[scalar-relativistic PBE0] an isolated pair of neutral Na and P atoms, lowest electronic state found, head-on collision, by centre-of-mass energy (remark: not checked against measurements): distance of closest approach r0 at E = 1 eV = 1.930 Å, distance of closest approach r0 at E = 3 eV = 1.744 Å, distance of closest approach r0 at E = 10 eV = 1.407 Å, distance of closest approach r0 at E = 30 eV = 1.075 Å, distance of closest approach r0 at E = 100 eV = 0.793 Å, distance of closest approach r0 at E = 300 eV = 0.586 Å
[ωB97M-V//r2SCAN+rVV10] PH3 adsorbed on hydroxylated bixbyite In2O3(111), with 3.4 bridging OH per nm², coverage 0.56 per nm², intact (remark: not checked against measurements): adsorption energy (negative if bound) = -0.58 eV
[RPBE//rev-vdW-DF2] the reaction MoO2(acac)2* + O* → MoO2(CH3C(O)CHC(CH2)O)(acac)* + OH* on Mo(321), acac: acetylacetonate (remark: this method puts whole depositions too far uphill): reaction energy relative to isolated adsorbed species, without coadsorbate interactions = -0.30 eV
[GGA-PBEsol] InP (F-43m), under a constant hydrostatic tension of 2 GPa, in shear on (111) along [11-2], other stresses relaxed, stress and strain counted from the hydrostatic state: shear component of the Cauchy stress at an imposed shear strain of 1.4% = 0.35 GPa, shear component of the Cauchy stress at an imposed shear strain of 3.5% = 0.85 GPa, shear component of the Cauchy stress at an imposed shear strain of 7% = 1.60 GPa, shear component of the Cauchy stress at an imposed shear strain of 10.5% = 2.25 GPa, shear component of the Cauchy stress at an imposed shear strain of 14% = 2.80 GPa, shear component of the Cauchy stress at an imposed shear strain of 17.5% = 3.26 GPa
[ωB97M-V/C-PCM//B3LYP-D4] Si–N bond cleavage by F⁻ in the silicon nitride cluster model Si(NH2)F2-N(SiH3)2 in aqueous solution, 3 further explicit waters, etchant at 1 mol/L, an alternative to the lowest path found, associative path (remark: this method missed its lab check; ωB97M-V's Si-N barriers are far below those from measured etch rates): Gibbs free energy barrier at 25 °C (largest rise from the reactants or any preceding minimum) = 70.6 kJ mol⁻¹
[r2SCAN meta-GGA] amorphous indium gallium zinc oxide with an atomic ratio of In:Ga:Zn = 10:1:1, In atom (bonded to 5 O; 3.60 Å from the defect) at interstitial H (charge -1; as H on metal; nearest metals In at 1.9 Å, In at 2.3 Å, In at 2.9 Å, Ga at 3.1 Å and Ga at 3.4 Å) (remark: such values missed their lab check, which had only other elements; a learned potential made the glass; usually not the lowest form at this charge): C_Q(¹¹⁵In) = 246 MHz, electric field gradient asymmetry parameter = 0.31
[r2SCAN + one-dimensional multiphonon theory with HSE06 coupling] beta-Ga2O3, vacant gallium site, on the Ga site with 4 O neighbours at a mean 1.84 Å, net spin 2 μB at charge +1 and 1 μB at charge 0 (remark: the same atoms are lower as another defect; one charge is never the lowest (negative U); the spin is unsure; from an extrapolated curve; other routes probably dominate; such values missed their lab check badly, and real capture can be far faster): direct nonradiative multiphonon electron capture cross section at room temperature, initial charge state +1 = 3.6e-20 cm²
[transition-state theory on PBEsol with r2SCAN+rVV10's prefactor] Mo monomer on Cu(111) with a quarter of the first-layer atoms replaced by Pd (remark: not checked against measurements; the added element's arrangement is assumed): rate constant k_hop(25 °C) per path, easiest direction = 7.9e+09 s⁻¹, rate constant k_hop(100 °C) per path, easiest direction = 2.1e+10 s⁻¹
[r2SCAN-D4//ωB97X-D3(BJ)] the gas-phase dissociation CF3CH2I → CF3CH2 + I, parent molecule: 1,1,1-trifluoro-2-iodoethane (remark: not checked against measurements): BDE(0 K) = 2.15 eV
[transition-state theory on ωB97M-V//r2SCAN+rVV10] amorphous Si2N2O with surface coverages of 1.7 nm⁻² for NH2, 3.4 nm⁻² for OH and 3.4 nm⁻² for NH, reaction N-H* + SiH3Cl → N-SiH3* + HCl, 1.18 nm² cell, gas at 10 Pa (remark: r2SCAN+rVV10 missed its lab check on sticking probabilities; its edge-sharing tetrahedra may be unusually reactive; one patch of a glass that a learned potential made; the adsorbed by-product has given its proton to another atom; the saddle may be that of another motion; the slab has a lower form): common logarithm of the net per-site reaction rate in s⁻¹ at 150 °C, competition from other reactions ignored = -4.1, common logarithm of the net per-site reaction rate in s⁻¹ at 250 °C, competition from other reactions ignored = -3.4, common logarithm of the net per-site reaction rate in s⁻¹ at 350 °C, competition from other reactions ignored = -2.9, common logarithm of the net per-site reaction rate in s⁻¹ at 450 °C, competition from other reactions ignored = -2.5
[unimolecular rate theory on ωB97M(2)//PBE0-D3(BJ)] gaseous TaCl3, 10 Pa in 100 Pa of N2 (remark: the same calculation in ωB97M-V missed its lab check on main-group rates; the fastest channel needs a change of spin, so may be far slower; a ground state's spin is unsure): log10 of an upper bound on the total one-step unimolecular decomposition rate in s⁻¹ at 100 °C = -49.7, log10 of an upper bound on the total one-step unimolecular decomposition rate in s⁻¹ at 200 °C = -36.4, log10 of an upper bound on the total one-step unimolecular decomposition rate in s⁻¹ at 300 °C = -27.9, log10 of an upper bound on the total one-step unimolecular decomposition rate in s⁻¹ at 400 °C = -21.9
[rev-vdW-DF2] Sr single atom + V_S(top) + V_S(bottom), same column, in free-standing 1H-TaS2 monolayer, at the transition state for passing through: deformation energy, E_def, of the 2D sheet = 3.35 eV
[PBE0-D3(BJ) on r2SCAN+rVV10 geometries] vitreous HfO2, reaction Hf-O + CH3OH → Hf-OCH3 + H-O of one molecule with one Hf-O bond, at one 2.2 Å bond picked as typical, with the attacked Hf bonded to 8 O, and the leaving O to 3 Hf at angles of 103° and 144° to the bond (remark: barely checked against measurements; a learned potential made the glass; other bonds change too; probably about 0.2 eV too low, to judge by coupled cluster on molecules; the search is unsure in glasses with a metal; includes the molecule's move from another atom, where it may react more easily; the attacked bond doesn't fully break): barrier to reaction from the molecule's energetically most favourable state beside the bond = 2.10 eV
[TASK] an O vacancy near the interface of amorphous Hf0.5Zr0.5O2 on amorphous SiO2, 3.1 Å into the amorphous SiO2 from interface 1, at a site bonded to 2 Si (remark: one site in one model; not converged with the cell's size; the same calculation in HSE06 missed its lab check): thermodynamic transition level ε(+2/0) relative to the valence band maximum of amorphous Hf0.5Zr0.5O2 = 2.38 eV
[GGA-PBEsol] an O vacancy in a stack of amorphous Ta2O5 between TiN(001) electrodes, 2.1 Å from the electrode's outer plane at interface 2, at a site bonded to 2 Ta + 1 Ti, 8.6×10¹³ per cm² (remark: one site in one model): Bader electrons gained by the electrode from the defect = 0.39
[r2SCAN meta-GGA] amorphous InZnO_x (In/Zn = 1/1), O atom (bonded to 3 In and 1 Zn; 2.91 Å from the defect) at interstitial H (charge +1; as a hydroxyl; nearest metals In at 2.6 Å, In at 2.6 Å, In at 2.7 Å, In at 2.8 Å and In at 2.8 Å) (remark: such values missed their lab check; a learned potential made the glass; includes a lasting rearrangement of the glass; the sign means little, as η is near 1): nuclear quadrupole coupling constant C_Q of ¹⁷O = 3.02 MHz, electric field gradient asymmetry parameter = 0.94